- Cs2RbMnO4 (Imm2): GGA-PBEsol (remark: doubtful) conduction-band effective mass 2.31 m₀
- GeSe (R-3m, rhombohedral), 2D form, 3-layer-thick film: HSE conduction-band effective mass 0.27 m₀
- Hf2SSe3 (P2_1/m, monoclinic), 2D form, 1L nanosheet: LDA (remark: doubtful) conduction-band effective mass 0.36 m₀
- CaSbO4 (P-1, triclinic): TASK conduction-band effective mass 1.37 m₀
- Re2SSe2Te (P-1, triclinic): rev-vdW-DF2 conduction-band effective mass 1.32 m₀
- Al2CuLiSe4 (I-42m, tetragonal): SCAN+rVV10 conduction-band effective mass 0.21 m₀
- Pd4Ba8Te3S (C2/m, monoclinic): GGA-PBEsol conduction-band effective mass 0.51 m₀
- Zn4HgS3Te2 (Cm, monoclinic): r²SCAN conduction-band effective mass 0.13 m₀
- NbAlSc2O7 (Cm, monoclinic): r²SCAN+rVV10 conduction-band effective mass 2.02 m₀
- CaMg3F8 (Pm-3m): HLE16 conduction-band effective mass 0.63 m₀
- TaCdZnN3 (C2/m, monoclinic): vdW-DF-C09 conduction-band effective mass 0.59 m₀
- Bi2LiK2RbCs2 (R3m, rhombohedral): HSE conduction-band effective mass 0.13 m₀
- Zn3MgCsP3 (Pmm2, orthorhombic): r²SCAN-L conduction-band effective mass 0.27 m₀
- CdCs2AsH (P2_1/m, monoclinic): GGA-PBEsol conduction-band effective mass 0.37 m₀
- HfP2O6ClF (P3m1, trigonal): rev-vdW-DF2 (remark: doubtful) conduction-band effective mass 1.02 m₀
- Au3AgCa2Ge2S8 (P2, monoclinic): GGA-PBEsol conduction-band effective mass 0.32 m₀
- Al2Te2ClI (P1, triclinic): HSE06+D3 conduction-band effective mass 0.37 m₀
- H3OBr (R3m), sheet, 1 layer: r²SCAN+rVV10 conduction-band effective mass 0.52 m₀
- PbLiRbCl6 (P312, trigonal): GGA-PBEsol conduction-band effective mass 1.01 m₀
- Ag2MgSiTe4 (I-42m, tetragonal): GGA-PBEsol conduction-band effective mass 0.09 m₀
- Bi4Sb2S2Te7 (P1, triclinic): r²SCAN+D3(BJ) conduction-band effective mass 0.15 m₀
- FeMgRb2H6 (P-3m1, trigonal): LDA conduction-band effective mass 1.65 m₀
- HgMgTe2 (Pmn2_1, orthorhombic): LMBJ conduction-band effective mass 0.16 m₀
- InSbO3 (R-3), sheet, 3 layers: r²SCAN+D3(BJ) conduction-band effective mass 1.91 m₀
- GaSO3H (P-1): vdW-DF-cx conduction-band effective mass 0.90 m₀
- Al2Ga3PAs4 (Cm, monoclinic): r²SCAN (remark: doubtful) conduction-band effective mass 0.11 m₀
- Ta3VO10 (P1): GGA-PBEsol (remark: doubtful) conduction-band effective mass 3.79 m₀
- Zr3Ba2O8 (C2/m, monoclinic): SG4 conduction-band effective mass 1.36 m₀
- NbOBr2 (P-1, triclinic), 2D form, 1L nanosheet: TM conduction-band effective mass 0.66 m₀
- GeAsF5 (P1, triclinic): r²SCAN+rVV10 conduction-band effective mass 1.35 m₀
- BiSbTe2Se, 2D form: PBEsol+D3 conduction-band effective mass 0.10 m₀
- MoO2Cl2 (Cc, monoclinic): r²SCAN+rVV10 (remark: doubtful) conduction-band effective mass 1.36 m₀